Calculated properties

formula & space group & method & density of electronic states g(E) within roughly 0.2 eV on either side of the Fermi level [states/eV per atom] \\
\hline
tetragonal LaSnSe & I4/mmm, #139 & LDA & 0.487 \\